Ru5RhPt2 intermetallic in No. 156, (11-20)-oriented surface, film thickness 5.4 Å by PET-OMAD-S (machine-learned potential) → surface formation energy 3.07 J/m²
V10Mo intermetallic in No. 12, (1 0 0)-oriented surface, film thickness 15.9 Å by DFT-PBEsol → surface formation energy 2.98 J/m²
WMo2AlN4 (tungsten molybdenum aluminum nitride) in No. 156, (11-20)-oriented surface, film thickness 4.4 Å by DFT (r2SCAN) → surface formation energy 1.47 J/m²
Pt2Sn intermetallic in No. 139, (1 0 0)-oriented surface, film thickness 7.8 Å by DFT-PBEsol → surface formation energy 1.53 J/m²
La6NbO12 (lanthanum niobium oxide) in No. 148, (11-20)-oriented surface, film thickness 10.2 Å by DFT (r2SCAN) → surface formation energy 0.96 J/m²
Y3C2 (yttrium carbide) in No. 166, (11-20)-oriented surface, film thickness 7.2 Å by r2SCAN+SOC → surface formation energy 1.47 J/m²
L12 MnPt3 in Pm-3m, (311) surface, 4.7 Å film by DFT (LDA) (remark: doubtful: it includes the strain energy of another functional's geometry) → surface formation energy 2.75 J/m²
CaZn2AlSi (calcium zinc aluminum silicide) in No. 119, (1 0 0)-oriented surface, film thickness 10.0 Å by DFT (r2SCAN) → surface formation energy 0.97 J/m²